DFT results

Formula  Symmetry  Method  Remark  Energy of formation [eV/atom]
VTaCu6S8  P-4m2, No. 115  PET-OMat-S (machine-learned potential)  -  -0.62
CuPdRhTi  Pmmm, No. 47  r2SCAN+D3(BJ)-ATM  -  -0.58
Zn2AsBr  I-42d, No. 122  r2SCAN+D3(BJ)  -  -0.55
CaRhPtO6  P312  DFT (PBEsol)  -  -1.17
In2P2S2Te3Se3  P1, No. 1  PET-OMAD-S+D3(BJ) (machine-learned potential)  doubtful: it relaxed to a cell whose proportions differ from the given one's by over 8%  -0.15
LuAlO3  Imma  r2SCAN meta-GGA  -  -3.61
Ga4InP4Sb  Cm, No. 8  DFT (PBEsol)  -  -0.28
HfNbAl4  F-43m  OFR2  -  -0.40
ordered In0.25Ga0.75Sb  R3m, No. 160  DFT (PBEsol)  -  -0.09
Al10NbW  P312, No. 149  r2SCAN meta-GGA  -  -0.22
K2YBiSe4  P2/m  r2SCAN+D3(BJ)-ATM  doubtful: it includes the strain energy of another functional's geometry  -1.51
GaMg3N  Pm-3m, No. 221  r2SCAN meta-GGA  -  -0.45